First-principles data

C8H8Br2 [P21/c]
functional: r2SCAN+rVV10
average Bader volume of C: 10.0 Å3
average Bader volume of H: 6.4 Å3
average Bader volume of Br: 34.4 Å3

Sc₂Te₄Zr [C2/m, no. 12]
functional: r2SCAN+rVV10
average Bader volume of Sc: 12.0 Å3
average Bader volume of Zr: 16.5 Å3
average Bader volume of Te: 39.2 Å3

AgZnZr [P6̄m2, no. 187]
functional: r2SCAN meta-GGA
average Bader volume of Zr: 15.8 Å3
average Bader volume of Ag: 20.4 Å3
average Bader volume of Zn: 16.9 Å3

Ta2NbB4 [Immm]
functional: r2SCAN meta-GGA
average Bader volume of Ta: 12.8 Å3
average Bader volume of Nb: 11.3 Å3
average Bader volume of B: 8.9 Å3

Br₂Cl₄K₂Re [C2/m, no. 12]
functional: r2SCAN+rVV10
average Bader volume of K: 21.7 Å3
average Bader volume of Re: 13.8 Å3
average Bader volume of Br: 34.5 Å3
average Bader volume of Cl: 29.9 Å3

BiNi₂Y₅ [I4/mcm, no. 140]
functional: r2SCAN meta-GGA
average Bader volume of Y: 19.8 Å3
average Bader volume of Ni: 28.8 Å3
average Bader volume of Bi: 43.9 Å3

Al₂BaMg₃ [C2/m, no. 12]
functional: r2SCAN meta-GGA
average Bader volume of Ba: 31.5 Å3
average Bader volume of Mg: 10.7 Å3
average Bader volume of Al: 49.5 Å3

Au₆Mg₂Sc [C2/c, no. 15]
functional: r2SCAN meta-GGA
average Bader volume of Sc: 10.2 Å3
average Bader volume of Mg: 5.7 Å3
average Bader volume of Au: 23.2 Å3

Br₆GeK₂Pb [R3, no. 146]
functional: r2SCAN+rVV10
average Bader volume of K: 22.9 Å3
average Bader volume of Pb: 24.9 Å3
average Bader volume of Ge: 17.5 Å3
average Bader volume of Br: 41.6 Å3

CaMg₂Pt₂ [P4/mbm, no. 127]
functional: r2SCAN meta-GGA
average Bader volume of Ca: 13.6 Å3
average Bader volume of Mg: 5.7 Å3
average Bader volume of Pt: 32.9 Å3

MoO₄Zn [P1̄, no. 2]
functional: r2SCAN meta-GGA
average Bader volume of Zn: 9.2 Å3
average Bader volume of Mo: 11.1 Å3
average Bader volume of O: 16.2 Å3

CoCuPt₂Ti₂Zn₂ [P4̄m2, no. 115]
functional: r2SCAN meta-GGA
average Bader volume of Ti: 9.3 Å3
average Bader volume of Co: 13.3 Å3
average Bader volume of Pt: 21.5 Å3
average Bader volume of Cu: 13.3 Å3
average Bader volume of Zn: 11.6 Å3

FeO₈PbSe₂ [C2/m, no. 12]
functional: r2SCAN+U
average Bader volume of Pb: 22.3 Å3
average Bader volume of Fe: 9.5 Å3
average Bader volume of Se: 8.4 Å3
average Bader volume of O: 15.7 Å3

In₃Ti₂Zr₃ [P6₃/mcm, no. 193]
functional: r2SCAN meta-GGA
average Bader volume of Zr: 19.5 Å3
average Bader volume of Ti: 13.6 Å3
average Bader volume of In: 28.4 Å3

ordered MgIn₀.₅Ga₂.₅ [Pbam, no. 55]
functional: r2SCAN meta-GGA
average Bader volume of Mg: 6.6 Å3
average Bader volume of In: 25.3 Å3
average Bader volume of Ga: 22.6 Å3

IIn₂LiS₃ [Cm, no. 8]
functional: r2SCAN+rVV10
average Bader volume of Li: 3.8 Å3
average Bader volume of In: 19.4 Å3
average Bader volume of S: 32.9 Å3
average Bader volume of I: 46.3 Å3